Computed values

At the r2SCAN+rVV10 level, BaAl2Se4 in Cccm shows a G of 19 GPa and an E of 49 GPa.
According to time-dependent r2SCAN, Zn₂Si₂AsP₃ in C2 has an energy of the dominant peak in the electron energy-loss spectrum from time-dependent DFT of 17.5 eV.
At the Boltzmann equation in the hybrid HSE06 level, SrGa2O4 in P63 (temperature: 300) shows an orientationally averaged κph at room temperature from the BTE with HSE06 force constants of 1.03 W/(m K), a LTC in the most thermally resistive direction at room temperature from the phonon Boltzmann equation at the HSE06 level of 1.02 W/(m K), a κL anisotropy (max/min) at room temperature from the HSE06 phonon BTE of 1.02, an average phonon linewidth-to-frequency ratio at room temperature from the Boltzmann transport equation with HSE06 of 3.82 % and a relative coherence contribution to the lattice thermal conductivity at room temperature (BTE, HSE06) of 55.53 %.
At the r2SCAN meta-GGA level, Ba₂BiIrO₆(101̄4) in R3̄ shows a surface energy per unit area of 0.67 J m⁻².
At the r2SCANh, of the electrons alone, at long wavelengths level, Na2Te2O7 in Imma shows a birefringence magnitude of 0.057 and an index of refraction of 1.821.
At the a learned potential, harmonic, on a structure that the potential relaxed and DFT didn't level, Fe₃CoB₄ in Pm shows a frequency of the softest zone-centre optic mode with a machine-learning interatomic potential (negative when imaginary) of 195 cm-1, a ML-potential frequency of the top Gamma-point phonon excluding the LO shift of 777 cm-1, a phonon ω_min over cell-doubling q (ML potential, < 0 if imaginary) of 126 cm-1, a largest imaginary phonon frequency from a machine-learning potential (given as negative, 0 if none) of 0 cm-1, a maximum phonon frequency (machine-learning potential) of 787 cm-1 and a MLIP-predicted mean phonon wavenumber of 407 cm-1.
At the r2SCAN meta-GGA level, LaPdSiH in P4/nmm shows a magnetic moment per atom of 0.00 Bohr magnetons per atom.
At the r2SCAN+rVV10 level, In₂GeSe in I4̄2d shows a mass density of 5.42 g/cm3, an energy above the lowest-energy combination of other phases of 15 meV/atom and a cohesive energy per atom of 3.33 eV/atom.